Computed values

LaYAuSi3 in Fmmm, copper incorporated on the gold sublattice (Cu_Au), 1 out of 4 by HSE06 => ΔE_sub 0.5 eV
CoGaGe in Pnma, Ir substituting for Co, 1 in 8 by PET-OMat-S (machine-learned potential) => ΔE_sub 0.1 eV
Ca3Ni2Sn4 in C2/m, antimony incorporated on the tin sublattice (Sb_Sn) (9-fold site), 1 out of 16 by r2SCAN => ΔE_sub -0.4 eV
CaYPd4Al2 in P-6m2, tantalum incorporated on the yttrium sublattice (Ta_Y), 1 out of 4 by TPSS (remark: doubtful: it includes the strain energy of another functional's geometry) => ΔE_sub 2.4 eV